DFT results

crystal & symmetry & system & method & remark & result \\
\hline
bixbyite In$_2$O$_3$ & Ia-3 & N$_\text{i}$ defect, charge 0, spin 1/2, about C1 symmetry, nucleus: In with 6 O at 2.12 to 2.34 Å and 1 N at 2.13 Å, 2.13 Å from the atom with the most spin & HSE06 hybrid DFT & the isotropic part lacks core polarization & A(¹¹⁵In) principal value (smallest in magnitude) -82.8 MHz; A(¹¹⁵In) principal value (second largest in magnitude) -85.4 MHz; largest-magnitude principal component of the indium-115 hyperfine interaction -88.9 MHz \\
O vacancy holding two H in amorphous In-Ga-Zn oxide (In:Ga:Zn = 1:3:6) & - & mean value over the sites & HSE06 hybrid DFT & a learned potential made the glass; not checked against measurements; a larger cell would probably lower r2SCAN's barrier at some sites & minimum elementary-step reaction barrier from two metal-coordinated H to H$_2$ (defect charge 0) 1.35 eV \\
Ru & P6$_3$/mmc & randomly distributed H interstitials, mean over directions with stationary atoms, 3.1 defects for every 100 sites of the host lattice & LDA + Kubo-Greenwood on PBEsol geometries & not checked against measurements; the extrapolation to zero broadening is over 20% unsure; may be somewhat high, as the method gives the perfect crystal a resistivity too & electrical resistivity in the T → 0 limit 1.1 uOhm cm; residual resistivity per unit defect concentration 0.35 μΩ cm per % of sites \\
InGaZnO$_4$ quenched into the amorphous state at 3 K ps⁻¹ & - & O atom (bonded to 1 In, 1 Ga and 1 Zn; 3.48 Å from the defect) at an O vacancy holding one H (charge -1; as H on metal; the missing O was bonded to 2 In and 1 Zn; nearest metals Zn at 1.4 Å, Ga at 1.5 Å, In at 2.4 Å, Zn at 2.9 Å and Zn at 3.5 Å) & HSE06 on r2SCAN geometries & such values missed their lab check; a learned potential made the glass; metals trap two of the electrons, and in HSE06 such forms are almost never as stable as charge +1 & ¹⁷O quadrupole coupling constant (C_Q) 5.47 MHz \\